Calculated properties

The reaction B-N + NH3 → B-NH2 + H-N of one molecule with one B-N bond in amorphous sp²-BN (bond selected as typical, B–N distance 1.5 Å, first shell of 3 N for the attacked B and 3 B for the leaving N, B–N–B angles involving the bond 114°, 115°) was studied in PBE0-D3(BJ) on r2SCAN+rVV10 geometries (remark: the same calculation in r2SCAN+rVV10 missed its lab check on reaction energies; the glass is a bond-switching model; other bonds change too), where its ΔE_rxn (vs. free molecule + empty glass, negative = favourable) equals -0.89 eV.
Within ωB97M-V/SMD//B3LYP-D4 with no outer waters, the aqueous species Ni(C6H5O3)(H2O)4⁺ (octahedral, triplet, ligand bound by 1 carbonyl O and 1 phenolic O; ligand, in any protonation state: maltolate) is found to have an IAO net charge q(Ni) of 1.39 e, an intrinsic atomic orbital charge on the maltolate ligand of -0.73 e, an IAO group charge averaged over the water ligands of 0.09 e, a q_IAO(most positive H) of 0.434 e and an integrated spin density on Ni of 1.77.
Within PBEsol on HSE06 geometries, Au on Si's site next to interstitial F in diamond cubic Si in Fd-3m (charge +1, spin 1/2, about Cs symmetry, nucleus: Si with 4 Si at 2.34 to 2.37 Å, 5.6 Å from the atom with the most spin) is found to have a Voronoi atomic spin population ρ of 0.009 electrons.
the reaction SiHN(CH3)2* → SiN(CH3)2* + H* on Si/Ti-terminated C54-TiSi2(131) (axes a < b < c) was studied in harmonic transition-state theory on r2SCAN+rVV10//rev-vdW-DF2 (remark: the same calculation in rev-vdW-DF2 missed its lab check on barriers), where its log₁₀ of the forward rate constant k_f (s⁻¹) at 200 °C equals 7.8, its log₁₀ of the forward rate constant k_f (s⁻¹) at 300 °C equals 8.8, its log₁₀ of the forward rate constant k_f (s⁻¹) at 400 °C equals 9.6 and its log10 of the backward rate constant in site⁻¹ s⁻¹ at 300 °C and unit coverages equals 9.1.